[r2SCAN+rVV10] BaAg2SnSe4 (I222): electron density of states mass = 0.28 m_e, effective density of conduction states at 300 K = 3.8e+18 per cm³, distance to the next conduction band = 1.45 eV, hole mass = 0.38 m_e, hole density of states mass = 0.39 m_e, effective density of valence states at 300 K = 6.1e+18 per cm³
[r2SCAN+rVV10] monoclinic K3Cr2UTe6 (#12): net magnetic moment = 0.75 μB/atom
[DFT (r2SCAN)] hexagonal Mg3NiAl3Ge2 (#189): shear modulus = 51.1 GPa, Young's modulus = 127 GPa, Poisson ratio = 0.24, density = 3.93 g/cm³, hydrostatic bulk modulus = 82.9 GPa, universal anisotropy index = 0.04
[r2SCAN+rVV10] triclinic C20H19ClN2O (#1): distance to the next valence band = 0.04 eV
[r2SCAN+rVV10] triclinic C11H16Cl2N2O2Zn (#2): mean Bader charge (N) = -1.22 e, mean Bader charge (H) = 0.15 e, mean Bader charge (Zn) = 1.22 e, mean Bader charge (C) = 0.24 e, mean Bader charge (O) = -1.21 e, mean Bader charge (Cl) = -0.69 e
[DFT (r2SCAN)] CoTi2S4 (Fd-3m): field gradient Vzz (Co) = 0.00 ×10²¹ V/m², field gradient Vzz (Ti) = -1.47 ×10²¹ V/m², field gradient's asymmetry (Ti) = 0.00, quadrupole coupling size (Ti) = 8.79 MHz, highest NQR line (Ti) = 1.88 MHz, field gradient Vzz (S) = 1.91 ×10²¹ V/m²
[r2SCAN+rVV10] RbCdAsCl6 (P312): distance to the next valence band = 0.64 eV
[hybrid DFT (HSE06)] orthorhombic rubidium difluoroiodate (#29): computed least direct gap = 5.70 eV, computed band gap with spin-orbit coupling = 5.47 eV, computed least direct gap with spin-orbit coupling = 5.48 eV
[DFT (r2SCAN)] tetragonal Ti2Ir2Sn (#127): resistivity times mean free path along worst axis = 43.1 ×10⁻¹⁶ Ω m²
[DFT (r2SCAN)] hexagonal Hf2IrAl3 (#194): electrons per atom (filled shells, Hf 5d) = 3.1, band centre from the Fermi level (filled shells, Hf 5d) = -2.14 eV, electrons per atom (filled shells, Ir 5d) = 8.0, band centre from the Fermi level (filled shells, Ir 5d) = -3.39 eV, electrons per atom (filled shells, Al 3p) = 2.3, band centre from the Fermi level (filled shells, Al 3p) = -3.79 eV
[DFT (r2SCAN)] Na4Be(NH2)6 (Fdd2): mean Bader charge (Na) = 0.86 e, mean Bader charge (Be) = 1.72 e, mean Bader charge (N) = -1.46 e, mean Bader charge (H) = 0.30 e
[r2SCAN+U] monoclinic strontium manganite (#12): electron mass (at 7° from the normal to the ab plane) = 1.5 m_e, electron mass (at 7° from a) = 6.0 m_e, electron mass (along b) = 8.0 m_e